First-principles data

Within r²SCAN-D4//ωB97X-D3(BJ), the reactant complex of the gas-phase abstraction Ni(dmap)2 + CH3 → Ni(CH3N(CH3)CHCH(CH3)O)(dmap) + CH4 (doublet; dmap: 1-dimethylamino-2-propoxide) (remark: not checked against measurements) is found to have an enthalpy at 298 K relative to the separated reactants of -9.5 kJ/mol.

Within optB88-vdW//rev-vdW-DF2, Hf(CH3) + H → Hf + CH4, all adsorbed, on Si-terminated HfSi(210) (axes b < c < a) (remark: the same calculation in rev-vdW-DF2 missed its lab check; the saddle is only one stage's, and another may be higher; a lower minimum lies just before the saddle; DFT didn't follow the whole path) is found to have an activation barrier from the separately adsorbed reactants of 0.86 eV.

Within PBEsol on HSE06 geometries, the chlorine–scandium complex (Cl_{C}–Sc_{Si}) in 4H-silicon carbide (4H polytype, charge +1, spin 1/2, on the quasi-cubic site of C and the quasi-cubic site of Si, about Cs symmetry, nucleus: Sc with 4 C at 2.06 to 2.36 Å and 1 Cl at 2.49 Å, part of the defect, 4.11 Å from the atom with the most spin) (remark: transition-metal guests' couplings missed their lab check) is found to have an isotropic ⁴⁵Sc hyperfine coupling a of 1.23 MHz and an axial ⁴⁵Sc hyperfine coupling b (A∥ = a + 2b) of 0.65 MHz.

The band of the Si-O stretch of OH bonded to Si (mixed with the motion of the slab's own bonds; 4 modes per cell) at the reacting site before the step O-H* + SiMe3(NC4H8) → O-SiMe2(NC4H8)* + CH4 on amorphous SiO2 slab bearing 4.1 OH per square nanometer of surface (simulation cell of 1.5 nm²) was studied in PBEsol (remark: not checked against measurements; one small patch, and a learned potential made the glass), where its infrared intensity (per cell, field normal to the surface) equals 200 km/mol.

Within r²SCAN with semicore states, the 24 Ga atoms in amorphous oxide of In and Ga in the atomic ratio 2:1 (quenched structure 8, no defects) (remark: such values missed their lab check; a learned potential made the glass) is found to have a mean size of the quadrupole coupling C_Q of ⁷¹Ga (over all) of 16.2 MHz, a mean size of the quadrupole coupling C_Q of ⁷¹Ga (over the 10 bonded to 4 O) of 16.0 MHz and a mean size of the quadrupole coupling C_Q of ⁷¹Ga (over the 12 bonded to 5 O) of 14.9 MHz.

the net reaction MoF6(gas) + 2 Al(CH3)3(gas) → Mo(solid) + 2 AlF3(gas) + 3 C2H6(gas) was studied in rev-vdW-DF2 (remark: this method missed its lab check, putting depositions too far uphill), where its electronic reaction energy equals -7.88 eV, its reaction free energy with each gas at 1 bar (200 °C) equals -8.45 eV, its reaction free energy with each gas at 1 bar (300 °C) equals -8.60 eV and its reaction free energy with each gas at 1 bar (400 °C) equals -8.74 eV.

N on O's site next to N on O's site in InGaZnO4 (P2/m) (Ga and Zn ordered in rows, charge +1, spin 1/2, on the O site with 2 Ga and 2 Zn at a mean 1.99 Å and the O site with 2 Ga and 2 Zn at a mean 1.99 Å, about C2h symmetry) was studied in PBEsol on HSE06 geometries, where its net spin on all the Ga atoms equals 0.01 electrons, its net spin on all the In atoms equals 0.00 electrons, its net spin on all the N atoms equals 0.76 electrons, its net spin on all the O atoms equals 0.11 electrons and its net spin on all the Zn atoms equals 0.12 electrons.

Within PBEsol ΔSCF on r²SCAN+rVV10 geometries, a C atom (bonded to H, C and S, and to Ge of the surface; one of 2 alike) of intact adsorbed thiophene on bare Ge(100) in the p(2×2) buckled-dimer reconstruction (0.78 nm⁻² coverage) (remark: its lab check passed, but had no case like this) is found to have a core-level C 1s binding energy (from the vacuum level of the adsorbate-free surface, calibrated to one measured line) of 289.58 eV.

Carbon substituting for oxygen (C_{O}) in hafnium oxide (Pca2_1) (charge +3, at a 4-fold site of O, C1 symmetry, local vibrational mode: the 2nd highest of 2, an asymmetric O-C-O stretch) was studied in HSE06 at r²SCAN's lattice (remark: its lab check passed, but had no case like this), where its harmonic wavenumber equals 1039 cm-1.

Within rev-vdW-DF2, Al(CH3)2Cl adsorbed on Al/Sc-terminated Al3Sc(111) precovered with 2.5 (MeCp) per nm² (A = 2.03 nm²) (remark: this method missed its lab check on clean surfaces; the surface itself rearranges; the layer rearranges into a higher form than its reference, and a lower one may exist; may include a further rebuilding of the surface) is found to have an adsorption energy (negative if bound) of -0.92 eV.

Within ωB97X-D3(BJ), the TS of the protolysis SiF2(NH2)2(g) + NH3(g) → SiF(NH2)3(g) + HF(g) (on the singlet potential energy surface) is found to have a Si-F distance (breaking bond) of 2.27 Å, a Si-F Mayer bond order (breaking bond) of 0.31, a H-N distance (breaking bond) of 1.22 Å, a H-N Mayer bond order (breaking bond) of 0.55, a Si-N distance (forming bond) of 1.82 Å and a Si-N Mayer bond order (forming bond) of 0.89.

Within HSE06, a regular Si-Si bond with added OH near the interface of SiO2 on Si0.75Ge0.25(001) strained to Si (1.6 Å deep in Si0.75Ge0.25, measured from interface 1) (remark: one site in one model; a lower structure may be missing; not checked against measurements) is found to have a passivation reaction energy (negative if exothermic) exchanging atoms with O2 molecules and H2 molecules (Fermi level at mid-gap of Si0.75Ge0.25) of -2.66 eV and a passivation reaction energy (negative if exothermic) from H2O, releasing 1/2 H2 (Fermi level at mid-gap of Si0.75Ge0.25) of -0.05 eV.